O vacancy near the interface of HfO2/SiO2 on Si(001) (model 2), 4.6 Å into amorphous HfO<sub>2</sub> from interface 3 (the second SiO<sub>2</sub>/HfO<sub>2</sub> interface), site bonded to 3 Hf / TASK (remark: one site in one model; shallow levels aren't counted; a lower structure may be missing) / stable charge across the gap of Si: 2 e